DFT results

## CeCo2B2C [I4/mmm]
r2SCAN meta-GGA results
V/N: 11 Å³ per atom

## monoclinic zinc tungstate, gold atom occupying a zinc lattice site, 1 out of 4
HSE06 hybrid DFT results
calculated HOMO-LUMO energy gap ΔE$_{HL}$: 1.247 eV
M$_{tot}$ per cell: 1 Bohr magnetons
maximum local spin moment: 0.558 Bohr magnetons

## LaMnFeSi$_2$ [I-4m2, no. 119]
PET-OMat-S (machine-learned potential) results
ΔE$_f$: -0.6 eV atom⁻¹

## MgZn2Al3Sb3Te3 [Cm]
DFT (PBEsol) results
crystal density: 4.615 g/cc
avg. NN distance r$_{NN}$: 2.648 Å
a: 7.562 Å
b-axis length: 13.11 Å
lattice constant c: 7.576 Å
conventional-cell β: 109.4 degrees

## fcc copper, substitutional cobalt, with 12.5% cobalt
TM results
DOS near E$_F$ (about ±0.4 eV): 0.456 states/eV per atom
spin polarization near E$_F$: -31.21 %
M$_{tot}$ per cell: 1.5 Bohr magnetons
maximum local spin moment: 1.589 Bohr magnetons

## Al$_3$AsP$_2$ [Cc, no. 9]
r2SCAN meta-GGA results
remark: doubtful: it includes the strain energy of another functional's geometry
formation energy referenced to the F-43m phases of AlAs and AlP: 3.503 meV atom⁻¹

## Ca$_6$InO$_8$ [Fm-3m, no. 225], neutral boron at an interstitial site, 30-atom simulation cell
r²SCAN+SOC results
remark: doubtful: the average over energy may be far from the value at the Fermi level itself, and can even change the other way
DOS near E$_F$ (about ±0.4 eV): 0.086 states/eV per atom

## 4H-ZnS [P63mc], Ru substituting for Zn (site 2 of 2), 1 in 16
r²SCAN+rVV10 results
M$_{tot}$ per cell: 2 Bohr magnetons
maximum local spin moment: 1.303 Bohr magnetons

## PtAgHg$_3$Cu$_3$ [Pmmm, no. 47]
SevenNet-0 (machine-learned potential) results
remark: doubtful: the cell and its end members may not have kept one structure
formation energy referenced to the Pmmm phases of PtHg$_4$Cu$_3$ and PtAg$_4$Cu$_3$: -7.127 meV atom⁻¹

## Hf$_5$N$_4$ [R-3m, no. 166], zirconium atom occupying a hafnium lattice site (site 1 of 3), 1 out of 20
DFT (PBEsol) results
DOS near E$_F$ (about ±0.4 eV): 0.432 states/eV per atom

## Sr$_2$Ir$_3$AgSn$_4$ [P-4m2, no. 115], neutral iridium on the tin site (site 2 of 3), 30-atom simulation cell
r2SCAN meta-GGA results
DOS near E$_F$ (about ±0.4 eV): 0.625 states/eV per atom

## Pt$_7$Ni [Fm-3m, no. 225], cobalt atom occupying a nickel lattice site, 1 out of 4
r²SCAN+rVV10 results
DOS near E$_F$ (about ±0.4 eV): 1.167 states/eV per atom
spin polarization near E$_F$: -25.37 %
maximum local spin moment: 2.345 Bohr magnetons

## AgTl2CrCl6 [C2/m]
r2SCAN meta-GGA results
net magnetization: 0.3 μB/atom

## NbMo$_3$As$_6$ [Cm, no. 8], neutral vacancy on the arsenic sublattice (site 4 of 6), supercell size: 30 atoms, reference: pure elements
HSE06 hybrid DFT results
remark: doubtful: it includes the strain energy of another functional's geometry
E$_f$: 3.3 eV

## Ba3Sc2WO9 [P-3m1], neutral O vacancy (next to 2 Sc), 30-atom cell
DFT-LDA results
remark: doubtful: the moment doesn't fit the electron count, so bands are partly filled on this k-mesh
calculated max. energy gap near E$_F$: 1.829 eV
calculated HOMO-LUMO energy gap ΔE$_{HL}$: 0.000 eV

## Pd$_3$CuZn (0 0 1) surface [Cmcm, no. 63], d$_{slab}$ = 8.1 Å
GAM results
remark: doubtful: it includes the strain energy of another functional's geometry
surface energy per unit area: 1.2 J/m²

## ZrTa2Ir2Ga2 [R-3m], (10-11) surface, 11.1 Å film
DFT-LDA results
remark: doubtful: it includes the strain energy of another functional's geometry
surface energy per unit area: 2.6 J/m²

## Ga$_2$Al$_4$N$_3$P$_3$ [P3m1, no. 156]
PBEsol+D3(BJ) results
calculated HOMO-LUMO energy gap ΔE$_{HL}$: 0.000 eV

## Pd$_3$NiCu$_2$ [P4/mmm, no. 123], neutral nitrogen at an interstitial site, 24-atom simulation cell
r2SCAN meta-GGA results
DOS near E$_F$ (about ±0.4 eV): 0.639 states/eV per atom
spin polarization near E$_F$: -29.19 %
M$_{tot}$ per cell: 2.735 Bohr magnetons
maximum local spin moment: 0.989 Bohr magnetons

## UPb$_2$TeO$_8$ (0 0 1) surface [P2$_1$/c, no. 14], d$_{slab}$ = 4.0 Å
HSE06 hybrid DFT results
CBM depth below vacuum: 3.0 eV

## AsSe$_2$ [C2/m, no. 12], atomically thin sheet, 3 layers thick
rVV10 results
harmonic mean of the directional hole effective masses: 0.310 m0

## AgCrP$_2$S$_6$ (silver chromium thiophosphate) [P2/c, no. 13]
HSE03 results
remark: not the ground state
maximum local spin moment: 2.976 Bohr magnetons

## Ta$_3$W [R-3m, no. 166], neutral hydrogen at an interstitial site, 32-atom simulation cell
r2SCAN meta-GGA results
DOS near E$_F$ (about ±0.4 eV): 0.983 states/eV per atom

## Sb$_2$STe$_2$ [P2/m, no. 10]
HSE06+D3(BJ) results
remark: doubtful: the gap is so narrow that the bands may be inverted
harmonic mean of the directional hole effective masses: 0.076 m0